Simulation summary

Task: estimate the LDA result for a sheet of rhombohedral BiI3 in R-3 (2 layers).
Answer: hole mass (harmonic mean over directions) 2.000 m_e

Q: What does mBJ give for GaInN4Sc2 in Pmm2 (remark: doubtful)?
A: The hole mass (harmonic mean over directions) is 0.658 m_e.

Task: estimate the PBE+D3(BJ) result for InGaSe2 in Pmn21.
Answer: hole mass (harmonic mean over directions) 0.150 m_e

Q: What does PBEsol give for BaHfO6PbSr in F-43m (remark: doubtful)?
A: The hole mass (harmonic mean over directions) is 1.213 m_e.

Q: What does PBEsol give for AlGaO6Y2 in R3 (remark: doubtful)?
A: The hole mass (harmonic mean over directions) is 1.093 m_e.

Q: What does PBEsol give for MgZnCd4O6 in Cm (remark: doubtful: the gap is so narrow that the bands may be inverted)?
A: The hole mass (harmonic mean over directions) is 0.242 m_e.

Q: What does PBE give for MgZn5O6 in P3m1?
A: The hole mass (harmonic mean over directions) is 0.606 m_e.

Task: estimate the r2SCAN+rVV10 result for a 2D form of ordered In0.75Ga0.25Te in Pm (1 monolayer).
Answer: hole mass (harmonic mean over directions) 3.151 m_e

Task: estimate the LDA result for a 2D form of CdI2-type tin diselenide (number of layers: 5).
Answer: hole mass (harmonic mean over directions) 1.125 m_e

Q: What does LDA give for ReO3-type scandium fluoride (remark: doubtful)?
A: The hole mass (harmonic mean over directions) is 3.389 m_e.

Q: What does PBE+D3 give for ordered Na1.75Li0.25Se in P-43m?
A: The hole mass (harmonic mean over directions) is 0.763 m_e.

Q: What does SCAN give for Al2As3Ga2Sb in Cmm2?
A: The hole mass (harmonic mean over directions) is 0.146 m_e and the energy of mixing from Al4SbAs3 and Ga4SbAs3 in the P-43m structure is 3.772 meV/atom.